DFT results

GGA-PBEsol predicts that orthorhombic Rh2Cu3Ni3 (Pmmn) (superlattice with a 2 + 2 repeat) has an avg. distance from Cu to its 12 NNs of 2.560 Å.